DFT results

r2SCAN meta-GGA predicts that Ru substituting for Ti at the coincidence interface of C54 TiSi2(001) with Ru(0001) (most stable site, one solute atom per 0.79 nm², matched at 1:3 surface cells, rotated by 29.9°, Ru strained by 2% and 1.4%, with a the shortest axis and c the longest) (remark: an idealized interface, with no sites tried inside the Ru) has a shortest Ru-Si distance from the solute of 2.37 Å, a shortest Ru-Ru distance from the solute of 2.78 Å, a shortest Ru-Ti distance from the solute of 3.00 Å, a Bader charge of the Ru solute of -0.80 e, a Hirshfeld magnetic moment of the Ru solute of 0.00 μB and a Voronoi volume of the Ru solute of 13.4 Å³.